reaction RuO(tmm)* → Ru(tmm)* + O* on Ru(10-15), tmm: trimethylenemethane
functional: optB88-vdW//rev-vdW-DF2
remark: this method puts whole depositions too far uphill
reaction energy (each species adsorbed separately): -0.08 eV

InGaZnO4 [P2/m, no. 10], pair made of F in an interstitial position and H in an interstitial position, Ga and Zn ordered in rows, charge +1, spin 1/2, about C1 symmetry, nucleus: Zn with 4 O at 1.96 to 2.02 Å, 2.02 Å from the atom with the most spin
functional: HSE06
remark: a lower, rearranged state exists
quadrupole coupling eQVzz/h of ⁶⁷Zn: 13.7 MHz
field-gradient asymmetry η: 0.49
net spin on the atom (in its Voronoi cell): 0.002 electrons
net s spin on the atom (in its PAW sphere): -0.003 electrons
net p spin on the atom (in its PAW sphere): -0.003 electrons
net d spin on the atom (in its PAW sphere): 0.008 electrons